Computed values

Ca4UON4 (I4/m), face: (0 0 1) by r²SCAN → average surface energy of the equilibrium crystal shape 0.97 J m⁻², relative area of the most exposed facet family in the Wulff construction 47 %, ECS flatness 1.26, elongation of the Wulff polyhedron 1, sphericity of the equilibrium crystal shape 0.83, formation energy of a 5 nm nanoparticle -1.704 eV atom⁻¹